At the r2SCAN level, tetragonal Ni8V in I4/mmm, #139 shows a net magnetization of 0.32 μ_B/atom.